Calculated properties

the study of a defect (r2SCAN, against HSE06's band edges, with one trapped carrier's self-interaction removed) gives Li in an interstitial position (Li(i)) in α-quartz SiO2 [P3221] an E_form (mid-gap Fermi level, growth conditions favoring the defect) of -0.40 eV and an energy to form the interstitial from its elemental reservoir at a mid-gap Fermi level of -1.82 eV.